Computed values

Task: estimate the HSE06 ΔSCF on r2SCAN+rVV10 geometries result for a surface O atom (bonded to 2 Zn, and to Si of the adsorbate; 1.3 Å below the adsorbate-free surface's top heavy atom) beside reacted SiCl4 (split into Cl3Si (on O) and Cl (on Zn)) on fluorinated wurtzite ZnO(10-10), with 11.9 F per nm² (coverage 0.75 per nm²) (remark: its lab check passed, but had no case like this; the surface is metastable, as it has a lower form; other products may be lower).
Answer: core-level O 1s binding energy (from the vacuum level of the adsorbate-free surface, calibrated to one measured line) 538.58 eV and core-level O 1s binding-energy shift (relative to the substrate's own line) 1.33 eV

Task: estimate the r2SCAN ΔSCF on r2SCAN+rVV10 geometries result for an O atom (in CHO2; bonded to C, and to 2 Hf of the surface) of reacted HCOOH (split into CHO2 (on Hf) and H (on N)) on aminated monoclinic HfO₂(001) slab with 3.8 NH₂ and 3.8 OH per nm², both in bridge sites (coverage 0.95 per nm²) (remark: its lab check passed, but had no case like this; the surface is metastable, as it has a lower form; other products may be lower).
Answer: core-level O 1s binding energy (from the vacuum level of the adsorbate-free surface, calibrated to one measured line) 537.16 eV, core-level O 1s binding-energy shift (relative to the substrate's own line) 2.45 eV, initial-state part of the O 1s shift (relative to the substrate's own line) 1.47 eV and final-state (screening) part of the O 1s shift (relative to the substrate's own line) 0.98 eV

Q: What does PBEsol ΔSCF on r2SCAN+rVV10 geometries give for a surface O atom (bonded to 3 La, and to Si of the adsorbate; 0.6 Å above the adsorbate-free surface's top heavy atom) beside intact adsorbed SiMe2(NMe2)2 on bare h-La₂O₃(0001) (coverage 0.83 per nm²) (remark: its lab check passed, but had no case like this; a little less sure, as it converged slowly)?
A: The core-level O 1s binding energy (from the vacuum level of the adsorbate-free surface, calibrated to one measured line) is 534.61 eV.

Task: estimate the HSE06 ΔSCF on r2SCAN+rVV10 geometries result for a surface O atom (bonded to 2 Si, and to Hf of the adsorbate; 1.5 Å below the adsorbate-free surface's top heavy atom) beside intact adsorbed Hf(OEt)4 on non-crystalline SiO₂ carrying 4.1 Si-CH₃ terminations per nm² of surface (coverage 0.34 per nm²) (remark: its lab check passed, but had no case like this; one small patch, and a learned potential made the glass).
Answer: core-level O 1s binding energy (from the vacuum level of the adsorbate-free surface, calibrated to one measured line) 537.31 eV and core-level O 1s binding-energy shift (relative to the substrate's own line) 0.04 eV

Q: What does PBEsol ΔSCF on r2SCAN+rVV10 geometries give for an O atom (in CO; bonded to C) of reacted CO (inserted into a surface Si-N bond) on a-Si₃N₄ whose surface holds 4.3 F and 4.3 NH per nm² (coverage 0.86 per nm²) (remark: its lab check passed, but had no case like this; one small patch, and a learned potential made the glass; the surface is metastable, as it has a lower form; other products may be lower)?
A: The core-level O 1s binding energy (from the vacuum level of the adsorbate-free surface, calibrated to one measured line) is 536.00 eV.

Task: estimate the r2SCAN ΔSCF result for an O atom (bonded to 1 W at 1.99 Å and 2 Hf at 2.09 to 2.14 Å; 2.2 Å from the defect's centre; 2.1 Å into the monoclinic HfO2(010) from the electrode's outer plane) at an O vacancy (1.8 Å into the monoclinic HfO2(010) from the electrode's outer plane) in a stack of W(110)/m-HfO₂(010)/W(110) stack with 5.6 extra O atoms per nm² (remark: atoms' shifts narrowly missed their lab check; one small model of the interface; the oxide's binding energies are probably too high).
Answer: core-level O 1s binding energy (from the Fermi level, calibrated to one measured line) 530.35 eV

Task: estimate the r2SCAN ΔSCF on r2SCAN+rVV10 geometries result for an O atom (bonded to C and Si, and to Cu of the surface) of intact adsorbed SiPh(OMe)3 on bare Cu(111) (coverage 0.67 per nm²) (remark: its lab check passed, but had no case like this).
Answer: core-level O 1s binding energy (from the Fermi level, calibrated to one measured line) 532.82 eV

Task: estimate the r2SCAN ΔSCF on r2SCAN+rVV10 geometries result for a surface O atom (bonded to 4 Al; 2.6 Å below the adsorbate-free surface's top heavy atom; one of 2 alike) beside reacted GaMe3 (split into C2H6Ga (on O) and CH3 (on Al)) on bare a-Al₂O₃ (coverage 0.90 per nm²) (remark: its lab check passed, but had no case like this; one small patch, and a learned potential made the glass; other products may be lower).
Answer: core-level O 1s binding energy (from the vacuum level of the adsorbate-free surface, calibrated to one measured line) 537.12 eV, core-level O 1s binding-energy shift (relative to the substrate's own line) 0.24 eV, initial-state part of the O 1s shift (relative to the substrate's own line) 0.45 eV and final-state (screening) part of the O 1s shift (relative to the substrate's own line) -0.21 eV

Task: estimate the HSE06 ΔSCF on r2SCAN+rVV10 geometries result for an O atom (in Cl2HOSi; bonded to H and Si; donating an H bond to O) of the adsorbed product of the step O-SiCl3* + H2O → O-SiCl2(OH)* + HCl (earlier: SiCl4 binds at O-H and loses Cl as HCl) on am-InGaZnO₄ with a surface OH concentration of 6.9 per nm² (coverage 0.86 per nm²) (remark: its lab check passed, but had no case like this; one small patch, and a learned potential made the glass; the surface is metastable, as it has a lower form; the product may have lower forms).
Answer: core-level O 1s binding energy (from the vacuum level of the adsorbate-free surface, calibrated to one measured line) 536.87 eV and core-level O 1s binding-energy shift (relative to the substrate's own line) 2.33 eV